RPBE on r²SCAN geometries gives an Zr atom dissolved interstitially in amorphous Ru₅₀Ti₅₀ (geometry-optimized from the largest cavities, site average) (remark: the same calculation in r2SCAN missed its lab check; a learned potential made the glass; single hops understate the barrier to diffusion) a lowest barrier for a single hop of 1.19 eV.
DFT (r2SCAN) predicts that an V atom dissolved interstitially in amorphous Ti₄₂Si₈N₅₀ (geometry-optimized from the largest cavities, site average) (remark: this method missed its lab check; a learned potential made the glass; single hops understate the barrier to diffusion) has a lowest barrier for a single hop of 1.34 eV and a solution energy at the saddle point of the lowest-barrier hop, relative to bulk V of 0.78 eV.
PBEsol on r²SCAN geometries gives an extra Zn atom in amorphous Cu50Ta50 (relaxed from the largest voids, mean over sites) (remark: the same calculation in r2SCAN missed its lab check; a learned potential made the glass; single hops understate the barrier to diffusion) a lowest barrier for a single hop of 0.86 eV.
PBEsol on r²SCAN geometries gives an Sn atom dissolved interstitially in amorphous TaB₂ (geometry-optimized from the largest cavities, site average) (remark: the same calculation in r2SCAN missed its lab check; a learned potential made the glass; other atoms move most in some hops; single hops understate the barrier to diffusion) a lowest barrier for a single hop of 2.66 eV and a solution energy at the saddle point of the lowest-barrier hop, relative to bulk Sn of 6.17 eV.
RPBE on r²SCAN geometries predicts that an Be atom dissolved interstitially in amorphous NbN (geometry-optimized from the largest cavities, site average) (remark: the same calculation in r2SCAN missed its lab check; a learned potential made the glass; the glass settled further at some sites; single hops understate the barrier to diffusion) has a lowest barrier for a single hop of 1.20 eV and a solution energy at the saddle point of the lowest-barrier hop, relative to bulk Be of 1.05 eV.
DFT (r2SCAN) gives an Mg atom dissolved interstitially in amorphous Zr₄₁Si₁₁N₄₈ (geometry-optimized from the largest cavities, site average) (remark: this method missed its lab check; a learned potential made the glass; other atoms move most in some hops; some hops don't start from their lowest state; the glass settled further at some sites; single hops understate the barrier to diffusion) a lowest barrier for a single hop of 1.09 eV and a solution energy at the saddle point of the lowest-barrier hop, relative to bulk Mg of 1.30 eV.
DFT (r2SCAN) predicts that an V atom dissolved interstitially in amorphous MoN (geometry-optimized from the largest cavities, site average) (remark: this method missed its lab check; a learned potential made the glass; single hops understate the barrier to diffusion) has a lowest barrier for a single hop of 1.22 eV and a solution energy at the saddle point of the lowest-barrier hop, relative to bulk V of 0.10 eV.
PBEsol on r²SCAN geometries predicts that an extra Si atom in amorphous ZrB2 (relaxed from the largest voids, mean over sites) (remark: the same calculation in r2SCAN missed its lab check; a learned potential made the glass; other atoms move most in some hops; single hops understate the barrier to diffusion) has a lowest barrier for a single hop of 1.70 eV and a solution energy at the saddle point of the lowest-barrier hop, relative to bulk Si of 1.69 eV.